Simulation summary

Compound	Symmetry	System	Method	Remark	Result
Fe<sub>2</sub>TaGe	#225	-	r²SCAN	-	DOS within ~0.2 eV of E<sub>F</sub> 0.638 states/eV per atom; Fermi velocity averaged over the Fermi surface 1.769 10⁵ m/s; near-E<sub>F</sub> spin polarization 87.12 %; max. atomic spin moment m<sub>s</sub> 0.722 μ_B
CaAlSnGe<sub>2</sub>	#8	-	DFT-LDA	doubtful: it includes the strain energy of another functional's geometry	E<sub>mix</sub> (ref. CaAl<sub>2</sub>Ge<sub>2</sub> and CaSn<sub>2</sub>Ge<sub>2</sub>, both P-3m1) 66.67 meV per atom
ordered Si<sub>0.5</sub>Sn<sub>0.5</sub>	#199	-	rev-vdW-DF2	-	calculated band gap 0.0 eV
ordered W<sub>0.25</sub>Mo<sub>0.75</sub>Te<sub>2</sub>	#44	+1.5% biaxial strain in the (010) plane	r2SCAN+rVV10	-	maximum distance from Mo to its first-shell neighbors 2.734 Å; out-of-plane strain normal to (010) -0.691 %
Sr<sub>3</sub>CuAg<sub>2</sub>As<sub>3</sub>	#155	-	HSE	-	calculated band gap 0.0 eV
Pd<sub>2</sub>Pt<sub>2</sub>Ge	#6	-	r2SCAN+SOC	-	volume 16 Å^3/atom
Ba<sub>2</sub>Ag	#140	-	HSE	-	calculated band gap 0.0 eV
Hg<sub>2</sub>SnSiP<sub>4</sub>	#82	-	r²SCAN	-	formation energy from the elements -0.1 eV/atom